First-principles data

With r²SCAN+rVV10, we obtain for RbAuSe2 (rubidium gold selenide) (P4/mbm, no. 127) a m_h* (ab plane) of 2.5 m₀ and a hole effective mass along the c axis of 3.4 m₀.
With r²SCAN+rVV10, we obtain for TlCaPS4 (P21/m) an effective mass of electrons of 0.64 m₀.
With r²SCAN+U, we obtain for Ni2FeAsO6 (R3, no. 146) an electron DOS mass m_de of 18 m₀, an effective density of states at the conduction band edge at room temperature of 1.9e+21 per cm³, an energy distance to the next-lowest conduction band with the same spin orientation of 0.08 eV, a hole effective mass m_p* of 6.9 m₀, a density of states effective mass of holes of 13 m₀ and a valence band effective density of states N_v at room temperature of 1.2e+21 per cm³.
Calculations on La2YIr4Ge3 (lanthanum yttrium iridium germanide) (P-4m2, no. 115) with r²SCAN yield an unscreened Drude plasma energy of 3.19 eV, a minimum unscreened plasma energy over polarizations of 3.08 eV, a first (lowest) plasmon energy of 14.91 eV, a solar absorptance of an opaque sample of 52 %, a T_vis of a 10 nm film of 25 % and a hyperbolic window width of 0.00 eV.
Calculations on AuGe3Te4 (Amm2, no. 38) with r²SCAN+rVV10 yield a NN Ge–Te separation of 2.84 Å and a NN Au–Te separation of 2.88 Å.
Calculations on C11H12Cl4CuN2 (C2/c, no. 15) with r²SCAN+rVV10 yield an effective mass of holes in the a direction of 7.8 m₀ and a b-axis hole effective mass of 12 m₀.
With r²SCAN+rVV10, we obtain for RbAuSeS2 (C2/c) an average Bader volume per Rb atom of 27.3 Å3, an average Bader volume per Au atom of 29.1 Å3, an average Bader volume per Se atom of 29.4 Å3 and an average Bader volume per S atom of 25.8 Å3.
With r²SCAN, we obtain for Y3Sc2 (R-3m) a ΔE_f of 0.09 eV atom⁻¹.
Calculations on CuAu-ordered InAlAs2 (P-4m2, no. 115) with r²SCAN+rVV10 yield an electron DOS mass m_de of 0.097 m₀, an effective density of states at the conduction band edge at room temperature of 7.6e+17 per cm³, a splitting between the lowest and second-lowest conduction bands of 0.67 eV, a hole effective mass m_p* of 0.40 m₀, a density of states effective mass of holes of 0.93 m₀ and a valence band effective density of states N_v at room temperature of 2.3e+19 per cm³.
With HSE06, we obtain for Rb3BaMg2F9 (rubidium barium magnesium fluoride) (P-3m1, no. 164) a calculated bandgap energy of 8.24 eV.
With r²SCAN with spin–orbit coupling, we obtain for KLaZrO4 (P-421m) a r2SCAN band gap with spin-orbit coupling of 4.18 eV.
With r²SCAN, we obtain for Ti4C3 (titanium carbide) (C2/m, no. 12) a (ρλ)_max (worst transport axis) of 23.5 ×10⁻¹⁶ Ω m².
With r²SCAN, we obtain for Sc2Al (P63/mmc) a magnetic moment of 0.26 μB per atom.
With r²SCAN+rVV10, we obtain for PdAuTe3 (P21/m) a NN Pd–Te separation of 2.68 Å and a NN Au–Te separation of 2.70 Å.
With r²SCAN+rVV10, we obtain for CaAt2 (P-3m1, no. 164) an E_above_hull of 0.0 meV per atom, a ρ of 5.92 g/cc and a formation energy per atom including spin-orbit coupling of -1.433 eV atom⁻¹.
With r²SCAN, we obtain for the Y-Cu-Zn compound Y6CuZn5 (Cmmm, no. 65) a real relative permittivity (n² − k²) at 633 nm of 1.8 and an imaginary permittivity ε″ at 633 nm of 16.
With r²SCAN, we obtain for Fe2Pd8In (C2/m) a logarithmic derivative of the magnetic moment with respect to volume of 0.23 and a hydrostatic bulk modulus of 168 GPa.
Calculations on the Ca-La-Sn compound CaLaSn (I4/mmm, no. 139) with r²SCAN yield a volume per atom of 33.4 Å³ per atom.
With r²SCAN, we obtain for the Sc-Hf-Rh compound Sc2HfRh3 (P4/mmm, no. 123) a volume per atom of 16.9 Å³ per atom.
With r²SCAN, we obtain for Sc2MgIn (Fm-3m) a modulus of rigidity of 29.6 GPa, a Young's modulus E of 77.1 GPa, a Poisson ratio of 0.30, a ρ of 4.25 g/cc, a hydrostatic bulk modulus of 64.6 GPa and a universal anisotropy index (5G_V/G_R + K_V/K_R − 6) of 9.7.
Calculations on C10H20MnO12 (P-1, no. 2) with r²SCAN+U+rVV10 yield an E_above_hull of 127 meV per atom and a ρ of 1.77 g/cc.
Calculations on the Co-Ni compound CoNi8 (I4/mmm, no. 139) with r²SCAN yield a plasma frequency ω_p of 6.65 eV, a root-mean-square Fermi velocity of 4.74 ×10⁵ m/s, a product of electrical resistivity ρ and carrier mean free path λ of 7.09 ×10⁻¹⁶ Ω m², a lowest free-carrier plasma energy of 6.54 eV, a maximum Drude plasma frequency of 6.71 eV and a ρλ along the most favorable axis of 6.97 ×10⁻¹⁶ Ω m².
Calculations on KCuMgSe2 (potassium copper magnesium selenide) (P2/c, no. 13) with r²SCAN+rVV10 yield a splitting of the top two valence bands of 0.08 eV.
Calculations on the Ru-Au-Zn compound RuAu2Zn5 (I4/mmm, no. 139) with r²SCAN (remark: metallic, and in good metals electrons carry most of the heat) yield a B/G ratio of 2.95, a v_l of 4.16 km s⁻¹, a sound velocity v_T (shear mode) of 2.01 km s⁻¹, a v_m of 2.26 km s⁻¹, a θ_D of 275 K and a κ_ph,min of 0.76 W m-1 K-1.
With r²SCAN, we obtain for MgIrSb (magnesium iridium antimonide) (Pnma, no. 62) a hyperbolic window width of 0.00 eV and an average interband contribution to Im(ε) in the 800–2500 nm range of 31.
Calculations on C20H12ClO2PS (P-1) with r²SCAN+rVV10 yield a volume per atom of 10.8 Å³ per atom.
Calculations on CaSn4Te5 (calcium tin telluride) (Immm, no. 71) with HSE06 yield a calculated bandgap energy of 0.62 eV.
Calculations on the V-Rh-Pt compound V2Rh3Pt3 (P-6m2, no. 187) with r²SCAN yield a DOS at E_F of 0.82 per eV per atom.
With r²SCAN, we obtain for Gd2Ge2O7 (C2/m, no. 12) a 5d orbital population per Gd atom (occupied states) of 1.1, a DOS-weighted average of E − E_VBM over occupied Gd 5d states of -2.31 eV, a 4f orbital population per Gd atom (occupied states) of 7.1, a DOS-weighted average of E − E_VBM over occupied Gd 4f states of -1.88 eV, a 4s orbital population per Ge atom (occupied states) of 0.5 and a DOS-weighted average of E − E_VBM over occupied Ge 4s states of -6.71 eV.
Calculations on antifluorite K2Po with r²SCAN+rVV10 yield a ΔE_f of -1.06 eV atom⁻¹.
With r²SCAN, we obtain for Tb4GaSbS9 (Aea2, no. 41) an average Bader charge of Tb of 1.97 e, an average Bader charge of Ga of 1.34 e, an average Bader charge of Sb of 1.23 e and an average Bader charge of S of -1.16 e.
Calculations on AuZnBi (Cmcm) with r²SCAN+rVV10 yield a D(E_F) with spin-orbit interaction of 0.29 per eV per atom.